r2SCAN on r2SCAN+rVV10 geometries gives a Cl atom (bonded to Si) of intact adsorbed SiMe2Cl2 on Ir(111)-(2×2) with 0.25 ML of O in fcc sites (adsorbed at an areal density of 0.98/nm²) (remark: at best metastable, as a reacted form is lower; the hole is probably overscreened in this small cell) a Bader charge of Cl (with the core hole, counting its charge) of -0.05 e and an adsorbate's gain of Bader electrons with the core hole (which overstates the charge transfer) of 0.39.
rev-vdW-DF2 gives Mo-for-Si substitution at the commensurate interface of tetragonal MoSi2(110) with two-layer graphene (Γ_antisite = 1/(0.71 nm²), surface cells 4:13, twist θ = 13.9°, graphene strain ε = 2.1% and 1.8%) (remark: the same calculation in r2SCAN missed its lab check; an idealized interface, with no sites tried inside the graphene) a Rice-Wang change in the work of separation per antisite atom (negative if embrittling) (antisite atom on the graphene fracture surface) of 6.95 eV.
LAK ΔSCF on r2SCAN geometries predicts that a Ga atom (with a share of the trapped electrons; neighbours O at 1.86, 1.88 and 1.91 Å; nearest metal In at 2.76 Å; 1.31 Å from the defect) at an O vacancy with one H 3.9 Å away (charge -1; as H on metal; the missing O was bonded to 2 Ga and 1 Zn; the metals nearest to the vacant site are Ga at 1.3 Å, Ga at 2.1 Å, In at 2.1 Å, Ga at 3.3 Å and Ga at 3.4 Å) in amorphous mixed oxide of indium, gallium and zinc in the atomic proportions 1:2:1 (remark: not checked against measurements; a learned potential made the glass; metals trap two of the electrons, and in HSE06 such forms are almost never as stable as charge +1; without the cell's charged background, about 0.2 eV higher per unit of positive charge) has a core-level Ga 2p binding-energy shift (relative to its element's mean in the defect-free film) of -0.58 eV.
BEEF-vdW + harmonic transition-state theory on rescaled rev-vdW-DF2 geometries and vibrations gives inward migration of oxygen at the Co/Si-terminated (110) surface of CoSi2 (9.9 at./nm² of adsorbed O (8 per simulation cell), weakest-bound atom migrating from the shallower (≤ 2.15 Å) to the deeper (2.15–4.3 Å) subsurface region, most stable site in each, others as surface spectators) (remark: not checked against measurements; metastable, as a structure with a displaced host atom lies lower) a log10 of the rate constant in s⁻¹ (200 °C) of -9.8, a log10 of the rate constant in s⁻¹ (300 °C) of -5.8 and a log10 of the rate constant in s⁻¹ (400 °C) of -3.0.
DD-r2SCAN predicts that As on Al's site in alpha-Al2O3 (space group R-3c) (net spin 0 μB at charge +2 and 1 μB at charge +1) (remark: one charge is never the lowest (negative U); such values missed their lab check) has a vertical emission energy if radiative (electron capture at charge +2) of 2.59 eV, a vertical photoionization energy (electron release from charge +1) of 7.09 eV, a vertical emission energy if radiative (hole capture at charge +1) of 3.06 eV and a vertical photoionization energy (hole release from charge +2) of 7.56 eV.
HSE06 ΔSCF on r2SCAN+rVV10 geometries gives a C atom (bonded to 3 H and N; one of 6 alike) of intact adsorbed Al(NMe2)3 on Si(100)-2×1 surface saturated with H–Si–Si–OH dimers, all oriented the same way within a row (adsorbed at an areal density of 0.85/nm²) (remark: its lab check passed, but had no case like this; the surface is metastable, as it has a lower form; at best metastable, as a reacted form is lower) a core-level C 1s binding energy (from the vacuum level of the adsorbate-free surface, calibrated to one measured line) of 289.75 eV.
TASK on r2SCAN geometries gives germanium-doped InSb (F-43m) with a dopant concentration of 4.5×10²⁰ atoms/cm³ (3.12% of the antimony replaced) (periodic doping, neutral charge state, lattice vectors held at pristine r2SCAN+rVV10 values, SOC off) (remark: not checked against measurements) a Fermi level below the valence band edge (undoped host with as many holes in jellium) of 0.210 eV.
DFT-HSE06 gives sulfur adatom on free-standing single-layer 1T-PtSe2 (remark: such sites, shapes and spins missed their lab check) a net spin moment (charge 0) of 0.0 μB, a distance from the S atom to its nearest neighbour, Se (charge 0) of 2.14 Å, a Bader charge of the S atom (charge 0) of -0.25 e, a net spin moment (charge -1) of 1 μB, a distance from the S atom to its nearest neighbour, Se (charge -1) of 2.13 Å and a height of the S atom above the sheet's outer atomic plane (charge -1) of 1.90 Å.
LAK on r2SCAN geometries gives an O atom (neighbours Ga at 1.84 Å (which has 4 O), Zn at 1.98 Å (4 O), Zn at 2.02 Å (3 O), Zn at 2.08 Å (5 O); 3.36 Å from the defect) at an O vacancy holding one H (charge 0; as H on metal; the missing O was bonded to 1 Ga and 3 Zn; nearest metals Zn at 1.8 Å, Ga at 1.9 Å, Zn at 1.9 Å, Zn at 2.0 Å and Zn at 3.7 Å) in amorphous Ga-Zn-O with Ga:Zn = 1:1 (remark: a learned potential made the glass; it may ionize in a larger cell; this form is never the stable one in HSE06) a net s spin on the atom (in its PAW sphere) of 0.005 electrons and a net p spin on the atom (in its PAW sphere) of 0.038 electrons.
r2SCAN ΔSCF on HSE06 geometries gives an In atom (bonded to 5 O at 2.06 to 2.23 Å; 3.0 Å from the defect's centre; 0.3 Å into the amorphous InGaZnO4 from the interface) at an O vacancy with added 2 H (charge +4; 0.2 Å into the amorphous SiO2 from the interface) in a stack of a-SiO2 on a-InGaZnO4 (model 2) (remark: atoms' shifts narrowly missed their lab check; one small model of the interface; atoms move off their sites; the passivant doesn't stay bonded at the defect; a final state kept from drawing electrons into an empty level) a core-level In 3d binding-energy shift (relative to the same atom without the defect) of 1.69 eV.
PBEsol on rescaled r2SCAN geometries predicts that an unsupported (11-20) film with a thickness of 0.68 nm, made of ruthenium (Ru) (space group P6_3/mmc) (slab of 5 atomic layers, ordered N adlayer (5 atoms/nm²) on the top surface, 300 K, transport along [0001]) (remark: not checked against measurements; functionals differ widely on its moments) has a ballistic conductance per width of 8.56 G₀/nm, a ballistic conductance per cross-sectional area of 0.985 ×10¹⁵ S/m², a ratio to the bulk's ballistic conductance per area of 0.582, a ratio to the bulk's conductivity (at the same constant relaxation time) of 0.224 and a ratio to the clean film's ballistic conductance (along the same crystal direction) of 0.689.
rev-vdW-DF2 gives an ordered monolayer of the phosphonic acid C18H39O3P (R-PO(OH)2 → RPO3H* + ½ H2, R = octadecyl) on bare RuAl(110) (3.99 molecules per nm², 1 per cell) (remark: this kind of calculation missed its lab check; r2SCAN+rVV10's magnetism here may be an artefact) a monolayer thickness (from the uncoated surface's top atom to the molecules', not counting H) of 19.2 Å.
PBEsol ΔSCF on HSE06 geometries predicts that a Si atom (bonded to 4 Si at 2.33 to 2.36 Å; 2.6 Å from the defect's centre; 7.9 Å into the Si from the other interface) at interstitial H (charge -1; 8.5 Å into the Si from the interface) in a stack of Si(111)–SiO2 interface (remark: atoms' shifts narrowly missed their lab check; one small model of the interface; the frozen core made Si's shifts 12% too large in test molecules) has a core-level Si 2p binding-energy shift (relative to the mean line inside the Si without the defect) of -0.48 eV, an initial-state part of the Si 2p shift (relative to the mean line inside the Si without the defect) of -0.44 eV and a final-state (screening) part of the Si 2p shift (relative to the mean line inside the Si without the defect) of -0.04 eV.
harmonic transition-state theory on RPBE//rev-vdW-DF2 gives N2* → 2 N* on NH-precovered Mo(321) (12.6 NH/nm²) (slab cell with a surface area of 1.11 nm²) (remark: the barrier may be too high, as the path starts above the reactants' lowest state; the layer rearranges into a higher form than its reference, and a lower one may exist; any barrier to entering the layer is left out) a log10 of the reaction probability per collision from the gas (300 °C, if the layer doesn't block it) of -9.7.
G0W0@ωB97X-D3(BJ)//ωB97X-D3(BJ) gives gaseous ZnMe(OEt) (name: ethoxo(methyl)zinc) (remark: not checked against measurements) a binding energy of occupied level 14 (counted from the highest, with levels of like energy grouped) of 20.1 eV, a binding energy of occupied level 15 (counted from the highest, with levels of like energy grouped) of 22.1 eV, a binding energy of occupied level 16 (counted from the highest, with levels of like energy grouped) of 23.8 eV and a binding energy of occupied level 17 (counted from the highest, with levels of like energy grouped) of 29.6 eV.
HSE06 ΔSCF on r2SCAN+rVV10 geometries gives a Hf atom (bonded to 4 O, and to O of the surface) of intact adsorbed Hf(OEt)4 on amorphous SiO2 with 4.1 OH groups/nm² (adsorbed at an areal density of 0.34/nm²) (remark: its lab check passed, but had no case like this; one small patch, and a learned potential made the glass; the surface is metastable, as it has a lower form; its calibration, in a metal, may not carry over; at best metastable, as a reacted form is lower; less sure for a transition metal in a compound) a core-level Hf 4f7/2 binding energy (from the vacuum level of the adsorbate-free surface, calibrated to one measured line) of 21.74 eV.